According to HSE06 hybrid DFT, the (100) surface of SrCuSF in P4/nmm (9.7 Å film) has a surface energy σ of 0.64 J/m2.
According to r2SCAN meta-GGA, the (10-10) face of RuZn$_2$Zr$_3$ in P-3m1 (film 8.0 angstroms in thickness) has a surface energy σ of 1.77 J/m2.
At the SOGGA level, the (100) face of Ag$_2$BeSnTe$_4$ in I-42m (film 12.1 angstroms in thickness) (remark: doubtful: it includes the strain energy of another functional's geometry) shows a surface energy σ of 0.48 J/m2.
At the HSE06 hybrid DFT level, the (100) face of Bi$_2$OSc$_4$ in I4/mmm (film 6.4 angstroms in thickness) (remark: doubtful: it includes the strain energy of another functional's geometry) shows a surface energy σ of 0.95 J/m2.
According to vdW-DF3-opt2, the (110) surface of BaSr3Pd in Cmc21 (22.2 Å film) (remark: doubtful: it includes the strain energy of another functional's geometry) has a surface energy σ of 0.58 J/m2.
According to DFT (PBEsol), the (110) face of Ag$_2$BaY in P4/mmm (film 5.3 angstroms in thickness) has a surface energy σ of 0.70 J/m2.
According to SG4, the (001) surface of UB2C in Pmma (4.1 Å film) (remark: doubtful: it includes the strain energy of another functional's geometry) has a surface energy σ of 3.44 J/m2.
According to HISS, the (10-10) face of Al$_7$Zn$_2$ in P-31m (film 8.5 angstroms in thickness) (remark: doubtful: it includes the strain energy of another functional's geometry) has a surface energy σ of 0.94 J/m2.
At the DFT (PBEsol) level, the (110) face of MoNbW$_2$ in F-43m (film 11.2 angstroms in thickness) shows a surface energy σ of 3.26 J/m2.
At the r2SCAN meta-GGA level, the (11-20) surface of IrRhZn4Si2 in P-6m2 (10.1 Å film) (remark: doubtful: the cell's symmetry or starting geometry may have kept it from a lower structure) shows a surface energy σ of 1.60 J/m2.
According to DFT (PBEsol), the (110) face of ordered Ta$_{0.8}$Nb$_{0.2}$Ir in P4/mmm (film 8.1 angstroms in thickness) has a surface energy σ of 3.23 J/m2.
At the DFT (PBEsol) level, the (100) surface of Mg2Cd3S3Se2 in Imm2 (4.2 Å film) shows a surface energy σ of 0.40 J/m2.
According to MACE-MPA-0+D3(BJ) (machine-learned potential), the (100) face of CaGeMg in Pnma (film 14.8 angstroms in thickness) has a surface energy σ of 1.14 J/m2.
According to MACE-MPA-0 (machine-learned potential), the (100) face of ordered ZnS$_{0.8}$Te$_{0.2}$ in I-4 (film 13.0 angstroms in thickness) has a surface energy σ of 0.75 J/m2.
According to vdW-DF3-opt1, the (010) face of C$_2$HfTa$_2$ in Immm (film 8.6 angstroms in thickness) (remark: doubtful: it includes the strain energy of another functional's geometry) has a surface energy σ of 2.50 J/m2.
At the mBEEF level, the (010) surface of In2AlN2P in Imm2 (10.0 Å film) (remark: doubtful: it includes the strain energy of another functional's geometry) shows a surface energy σ of -0.09 J/m2.
According to r2SCAN meta-GGA, the (110) face of Bi$_2$Mg$_2$Sr in C2/m (film 9.0 angstroms in thickness) has a surface energy σ of 0.46 J/m2.
At the HSE06 hybrid DFT level, the (001) face of Ge$_2$InKO$_6$ in C2/c (film 10.9 angstroms in thickness) shows a surface energy σ of 1.02 J/m2.
According to DFT-LDA, the (10-10) face of CGaTi$_2$ MAX phase in P6$_3$/mmc (film 13.2 angstroms in thickness) (remark: doubtful: it includes the strain energy of another functional's geometry) has a surface energy σ of 2.98 J/m2.
According to HSE12s, the (10-10) surface of Ti6In2N in P-3m1 (20.4 Å film) (remark: doubtful: it includes the strain energy of another functional's geometry) has a surface energy σ of 1.74 J/m2.
According to WC, the (110) surface of BeHgS2 in I-42d (5.8 Å film) (remark: doubtful: it includes the strain energy of another functional's geometry) has a surface energy σ of 0.44 J/m2.
According to r2SCAN meta-GGA, the (10-10) surface of MgZn2F6 in P-31m (4.4 Å film) has a surface energy σ of 0.88 J/m2.
According to r2SCAN meta-GGA, the (110) face of CHfN$_2$Zr$_2$ in I4/mmm (film 11.4 angstroms in thickness) has a surface energy σ of 1.68 J/m2.
According to HSE06 hybrid DFT, the (11-20) face of Co$_2$NiRu in R3m (film 6.3 angstroms in thickness) (remark: doubtful: it includes the strain energy of another functional's geometry) has a surface energy σ of 1.99 J/m2.